DFT results

- C₁₄H₄Se₁₂ [P2₁], on the lattice of C14H4S12: r2SCAN+D4 electron effective mass 3.38 m₀
- AgC2N3 [Pnma]: LAK (remark: doubtful) electron effective mass 0.71 m₀
- Mg₂BiPO₆ [Cmcm]: r2SCAN electron effective mass 0.83 m₀
- MgNbFeAl [F4̄3m], on the lattice of MgNbRuAl: LDA electron effective mass 0.36 m₀
- LiZrIrSi [F-43m]: LDA (VWN) electron effective mass 0.44 m₀
- SnGeSi₄N₈ [Pm]: optB88-vdW electron effective mass 0.43 m₀
- C₃H₉In [P4₂/n]: rVV10 electron effective mass 1.38 m₀
- C₄H₄N₈O₂ [P2₁/c], -2.4% uniaxial strain along [001]: r2SCAN+D3(BJ) electron effective mass 4.30 m₀